First-principles data

single Mo adatom at a close-packed Mo(110) step with Al occupying half of the edge sites in alternation by r2SCAN+rVV10 (remark: the adatom is metastable, as it's lower once it enters or rearranges the surface; the slab's magnetism may be an artefact; the added element's arrangement is assumed) → first-neighbour Mo distance at the step foot 2.36 angstrom, Bader partial charge at the base of the step -0.19 e, unsigned Hirshfeld atomic spin moment at the foot of the step 0.01 Bohr magnetons